compound & space group & method & calculated E$_{gap}$ [eV] \\
\hline
Cs$_{3}$NbTe$_{2}$S$_{2}$ & No. 42 & HSE & 2.43 \\
SrRhSn$_{2}$ & No. 63 & r²SCAN & 0.00 \\
SrGeTe3 & P21/c & r2SCAN+rVV10 & 0.62 \\
Ta$_{2}$PdTe$_{5}$ & No. 63 & HSE & 0.00 \\
CrNiSi & Pnma & r²SCAN & 0.00 \\
Cs$_{2}$CdO$_{2}$ & No. 12 & HSE & 2.73 \\
Rb$_{4}$LiNp$_{3}$O$_{12}$ & No. 229 & HSE & 2.92 \\
Ba$_{6}$Ni$_{7}$F$_{26}$ & No. 71 & r2SCAN+U & 4.62 \\
BiXeF$_{7}$ & No. 14 & r2SCAN+rVV10 & 2.74 \\
Y$_{2}$ScRhGa$_{3}$Ge$_{2}$ & No. 38 & r²SCAN & 0.00 \\
Al$_{2}$Ge$_{2}$O$_{7}$ & No. 15 & HSE & 5.63 \\
Y$_{2}$ScNiCu$_{2}$Al$_{3}$ & No. 38 & r²SCAN & 0.00 \\